First-principles data

Q: What does r²SCAN give for BaSrTe2 (R-3m)?
A: The lattice constant a is 4.867 Å, the unit cell dimension c is 23.86 Å, the mass per unit volume is 4.887 g/cm³, the average nearest-neighbour interatomic distance is 3.414 Å, the minimum first-shell distance around Ba is 3.502 Å and the longest Ba–neighbour distance in the first coordination sphere is 3.502 Å.

Q: What does r²SCAN give for Cu4As (I4/m, no. 87)?
A: The lattice constant a is 5.814 Å, the unit cell dimension c is 3.699 Å, the mass per unit volume is 8.740 g/cm³, the average nearest-neighbour interatomic distance is 2.543 Å, the minimum first-shell distance around As is 2.556 Å and the longest As–neighbour distance in the first coordination sphere is 2.646 Å.